- H interstitial at the asymmetric 70° (10 -6 -4 1)/(8 -6 -2 -9) grain boundary in hcp Ru, stability rank 36 (of 112 sites, from the most stable down) by ML interatomic potential, 0.99 solute atoms per nm² of area: LAK + Landauer transport (remark: the same calculation in r2SCAN missed its lab check on pure metals' clean boundaries) change in specific resistance relative to the clean grain boundary 0.006 fΩ m², RA 0.771 fΩ m², average probability that an electron coming from the (10 -6 -4 1) grain is reflected 52.0 %, average probability that an electron coming from the (8 -6 -2 -9) grain is reflected 57.8 %, Landauer–Büttiker conductance per unit area 0.7121 ×10¹⁵ S/m²
- Ti-decorated Σ19 (116)/[1-10] STGB in BCC Mo, sitting substitutionally on Mo positions, solute excess counted as 3.27 solute atoms per nm²: r2SCAN + Landauer transport (remark: this method missed its lab check on pure metals' clean boundaries; may not be converged) change in specific resistance relative to the clean grain boundary -0.113 fΩ m², RA 0.738 fΩ m², mean electron reflection probability 47.8 %, Landauer–Büttiker conductance per unit area 0.6474 ×10¹⁵ S/m²
- O in the asymmetric 52.2° Σ75 GB with boundary planes (3 -4 0) and (2 -11 10) in CsCl-structure NiAl, lowest-energy configuration from the search, coverage 1.63 nm⁻²: LAK + Landauer transport (remark: the same calculation in r2SCAN missed its lab check on pure metals' clean boundaries; the solute changed the boundary's structure; a lower structure may exist; may depend on the cell's size; may not be converged) change in specific resistance relative to the clean grain boundary 0.161 fΩ m², RA 0.938 fΩ m², average probability that an electron coming from the (3 -4 0) grain is reflected 48.9 %, average probability that an electron coming from the (2 -11 10) grain is reflected 49.4 %, Landauer–Büttiker conductance per unit area 0.5237 ×10¹⁵ S/m²
- interstitial O at an asymmetric Σ75 (3 -4 0)/(2 -11 10) GB in fcc Rh, 52.2°, stability rank 84 (of 164 sites, from the most stable down) by ML interatomic potential, 0.92 solute atoms per nm² of area: LAK + Landauer transport (remark: the same calculation in r2SCAN missed its lab check on pure metals' clean boundaries) change in specific resistance relative to the clean grain boundary 0.039 fΩ m², RA 0.442 fΩ m², average probability that an electron coming from the (3 -4 0) grain is reflected 51.1 %, average probability that an electron coming from the (2 -11 10) grain is reflected 50.6 %, Landauer–Büttiker conductance per unit area 1.151 ×10¹⁵ S/m²